Calculated properties

compound & symmetry & case & theory & remark & result \\
\hline
Zr$_{3}$Ti$_{3}$GeSi$_{2}$(10-10) slab & P-62m, hexagonal & 12.2 Å thick layer & r2SCAN & - & avg. NN distance r$_{NN}$ 2.657 Å; film thickness (nucleus to nucleus) 10.79 Å; shortest interatomic distance 2.581 Å \\
InGa4P4As & Cm & Sn substituting for Ga (site 3 of 4), 1 in 12 & AM05 & doubtful: it includes the strain energy of another functional's geometry & energy of substitution 1.70 eV \\